DFT results

## monoclinic Cs2Cd2SSe2 (#12), +2% biaxial strain in the (100) plane, other dimensions held
PBEsol results
remark: without LO-TO splitting
maximum zone-center phonon frequency (no LO-TO splitting): 326 cm⁻¹

## orthorhombic GeSi11 (#25)
LDA results
directional harmonic mean hole mass ⟨1/m_h*⟩⁻¹: 0.212 m₀
modulus of rigidity (Hill average): 62.35 GPa
Young's modulus E in the Hill approximation: 153.5 GPa
ν_H: 0.231
empirically predicted hardness H_V: 9.415 GPa

## orthorhombic Sr2SnS3Se (#40)
PBEsol results
remark: without LO-TO splitting
maximum zone-center phonon frequency (no LO-TO splitting): 346 cm⁻¹

## orthorhombic TaP (tantalum monophosphide) (#62)
PBEsol results
DOS within ~0.2 eV of E_F: 0.317 states/eV per atom

## rhombohedral InZn2 (#166)
OFR2 results
atomic volume: 20 Å³/atom

## hexagonal Ta2Nb3C2N3 (#187), on the lattice of Ta2Mo3C2N3
PBEsol results
DOS within ~0.2 eV of E_F: 0.393 states/eV per atom

## tetragonal PtZnSi4N4 (#132)
r2SCAN results
lowest zone-centre optic mode frequency (negative when imaginary): -30.67 cm⁻¹

## orthorhombic YSeI (#59)
TASK results
theoretical lowest direct bandgap: 3.600 eV

## triclinic Mg4AlGa3As4O4 (#1)
PBEsol results
atomic volume: 17 Å³/atom

## tetragonal Mg2CdZnO4 (#115)
OFR2 results
atomic volume: 13 Å³/atom

## tetragonal B2AsSb (#115)
HSE06 results
theoretical lowest direct bandgap: 1.503 eV

## ZnGaAlS2O2 (C2)
SevenNet-0 (machine-learned potential) results
bulk modulus B_0: 54 GPa

## trigonal ZrSn2S5Se (#156)
HSE06+D3(BJ) results
formation enthalpy: -1.0 eV atom⁻¹

## Ti3Sn (Pmmn)
PBEsol results
λ_e-ph: 0.718
electronic mean free path ℓ at 300 K: 1.540 nm

## orthorhombic Zn5S2Se3 (#44)
Stillinger-Weber (force field) results
atomic volume: 22 Å³/atom

## tetragonal Ga2Te5 (digallium pentatelluride) (#87)
PET-OMAD-S (machine-learned potential) results
atomic volume: 30 Å³/atom